PBEsol predicts that a MgEr2(001) slab (I4/mmm) (13.2 Å slab) has a mean distance to the nearest neighbour of 3.275 Å, a distance between the film's outermost nuclei of 10.71 Å and a shortest distance between two atoms of 3.269 Å.
HISS predicts that In7P5Sb2 (Cm) (remark: doubtful: the cell isn't fully relaxed) has a theoretical widest gap near the Fermi level of 0.397 eV and a theoretical gap between filled and empty levels of 0.397 eV.
PBEsol predicts that Sr6Hg4Sn3Ge (C2) has a volume of 31.0 Å³/atom.
HSE12s predicts that Ba2TlNbO6 (C2/m) has a theoretical widest gap near the Fermi level of 3.807 eV and a theoretical gap between filled and empty levels of 3.807 eV.
SOGGA predicts that Pt substituting for Ni (8-fold site) in YbNi5 (P6/mmm) (1 in 30) (remark: doubtful: it includes the strain energy of another functional's geometry) has a substitution energy of -0.74 eV.
r2SCAN+D3(BJ) predicts that a Rh-for-Zn substitution (site 2 of 2) in 4H-ZnS (P6_3mc) (1 of 16 replaced) has a net spin moment of the cell of 3 μB and a largest spin moment on one atom of 1.739 μB.
HSE06 gives the (100) surface of AgAl (C2/m) (8.2 Å film) (remark: doubtful) a density of states within about 0.2 eV of the Fermi level of 0.263 states/eV per atom.
r2SCAN predicts that CoNi2Cu3 (Pm) has a net magnetic moment of 0.47 μB/atom.